Simulation summary

Formula, Symmetry, Case, measured, Functional, Remark, Work function [eV]
FeSi-type CrSi (001), -, t_film = 11.4 Å, CrSi (P213): work function = 3.47 eV (298 K), DFT (LDA), doubtful, 4.6
tetragonal PbBi (110), P4/mmm, t_film = 7.5 Å, -, DFT-PBEsol, -, 3.9
Y2C, -, "(11-20) film, about 7 Å thick", -, DFT (LDA), -, 3.0
MnFeTe2, P-3m1, "(10-10) surface, 3.6 Å film", -, DFT-PBE, -, 4.5